DFT results

At the DD-PBE0 on HSE06 geometries level, Be on Al's site next to Ti on Al's site in wurtzite AlN [P63mc] (charge -1, spin 1/2, about Cs symmetry, nucleus: Al with 4 N at 1.85 to 1.92 Å, 3.07 Å from the atom with the most spin, mean of 2 alike) shows a quadrupole coupling constant C$_Q$(²⁷Al) of 3.78 MHz and a spin-up minus spin-down electron count in the atom's Voronoi cell of 0.003 electrons.